At the r2SCAN+rVV10 level, a surface Zr atom (bonded to 6 O, and to N of the adsorbate; 1.5 Å below the adsorbate-free surface's top heavy atom) beside intact adsorbed NEt3 on hydroxylated monoclinic ZrO2(-111) surface (4.5 bridging OH/nm²) (coverage 0.75 per nm²) shows a shortest bond length Zr-O of 2.05 Å, a longest bond length Zr-O of 2.35 Å and a bond length Zr-N (to the adsorbate) of 2.81 Å.